DFT results

* 1T-NbTe2 [P-3m1]: r2SCAN+rVV10 largest sphere-integrated spin magnetic moment 0.21 μ_B
* Sr3Ge4Si2 [C2/m]: r2SCAN Sr-4d N(EF) per eV per Sr atom 0.30, Ge-4s N(EF) per eV per Ge atom 0.055, Ge-4p N(EF) per eV per Ge atom 0.25, Si-3p N(EF) per eV per Si atom 0.29
* Hf2Ir [Fd-3m]: r2SCAN shortest Hf–Ir distance 2.70 Å
* Ti3Mn8In [Cm]: r2SCAN ΔHf -0.10 eV atom⁻¹
* GaSnBi2 [P4/mmm]: r2SCAN+rVV10 dip position in the reflection spectrum 390 nm, dip reflectance 76 %
* La8PtAg2 [C2/m]: r2SCAN real relative permittivity (n² − k²) at 633 nm -13, imaginary part of the relative permittivity at 633 nm 22
* Hf2In4Ga [P4/mbm]: r2SCAN resistivity–mean free path product along the worst axis 51.0 ×10⁻¹⁶ Ω m²
* Ba2InBiP [P21/m]: r2SCAN+rVV10 real relative permittivity (n² − k²) at 633 nm 7.9, imaginary part of the relative permittivity at 633 nm 7.5
* ZrTiCSe [P63mc]: r2SCAN ⟨ε2^inter⟩ (800–2500 nm) 33
* BaIrZn2In [P4/mmm]: r2SCAN real relative permittivity (n² − k²) at 633 nm 13, imaginary part of the relative permittivity at 633 nm 9.1
* MnGe3Cl8 [P1]: r2SCAN+U+rVV10 shifted to the HSE06 gap static index of refraction (electronic only) 2.02, high-frequency dielectric constant ε∞ 4.07, refractive index at 589 nm 2.09, Δn (long-wavelength limit) 0.043, refractive-index anisotropy at 589 nm 0.050, Abbe coefficient 19
* Ba2SnBiAs [P21/m]: r2SCAN+rVV10 Ba-5d N(EF) per eV per Ba atom 0.031, Sn-5s N(EF) per eV per Sn atom 0.029, Sn-5p N(EF) per eV per Sn atom 0.048, Bi-6s N(EF) per eV per Bi atom 0.007, Bi-6p N(EF) per eV per Bi atom 0.15, As-4s N(EF) per eV per As atom 0.001
* BaIrTeO6 [P312], 193Ir Mössbauer effect: r2SCAN iridium isomer shift referenced to metallic iridium -0.98 mm/s
* C26H32Cl4N4O2Pt [P-1]: r2SCAN+rVV10 shifted to the HSE06 gap calculated absorption onset relative to the band gap 0.51 eV, direct-transition absorption onset at α = 10 × 10⁴ cm⁻¹ 3.86 eV, α_dir(589 nm) 0.00 per μm, theoretical maximum power conversion efficiency of a 0.5 μm thick solar cell from direct absorption 2.4 %
* C10H12Cl2CuN4O2 [P-1]: r2SCAN+rVV10 average QTAIM charge of Cu 1.05 e, average QTAIM charge of C 0.66 e, average QTAIM charge of O -1.15 e, average QTAIM charge of N -1.30 e, average QTAIM charge of H 0.09 e, average QTAIM charge of Cl -0.65 e
* CaMg6In2 [P4/mmm]: r2SCAN G-modulus 13.1 GPa, Young's modulus 35.5 GPa, Poisson coefficient 0.35, density 3.08 g cm⁻³, bulk modulus B 39.4 GPa, universal anisotropy 11
* C34H28CoN4O10 [P-1]: HSE06 calculated minimum direct energy gap 2.23 eV
* Sc5Sn2Bi [I4/mcm]: r2SCAN average volume of scandium atoms by Bader partitioning 14.8 Å^3, average volume of tin atoms by Bader partitioning 35.9 Å^3, average volume of bismuth atoms by Bader partitioning 42.4 Å^3
* ZrCuAl2 [P4/mmm]: r2SCAN ΔHf -0.44 eV atom⁻¹
* TlMgSbCl6 [P312]: r2SCAN+rVV10 atomic volume 29.5 Å³/atom
* Ti5Ga2Sb2 [Cmce]: r2SCAN density of states at the Fermi level 0.67 per eV per atom
* Sr4Pd [I4/mmm]: r2SCAN+rVV10 shortest Sr–Pd distance 2.98 Å
* La5Ga4SnSb10 [P1]: r2SCAN+rVV10 average volume of lanthanum atoms by Bader partitioning 23.2 Å^3, average volume of gallium atoms by Bader partitioning 19.8 Å^3, average volume of tin atoms by Bader partitioning 26.2 Å^3, average volume of antimony atoms by Bader partitioning 33.9 Å^3
* V2CrCoIr2Al2 [P-4m2]: r2SCAN V-3d N(EF) per eV per V atom 0.61, Cr-3d N(EF) per eV per Cr atom 0.78, Co-3d N(EF) per eV per Co atom 0.12, Ir-5d N(EF) per eV per Ir atom 0.28, Al-3p N(EF) per eV per Al atom 0.073